Computed values

Within GGA-PBEsol, SnSiGe2 (P3m1) is found to have a lowest optical phonon at the zone centre (negative if imaginary) of 33.29 cm⁻¹. Within r²SCAN, Zr2GaN (R-3m) is found to have a lowest optical phonon at the zone centre (negative if imaginary) of 123.4 cm⁻¹.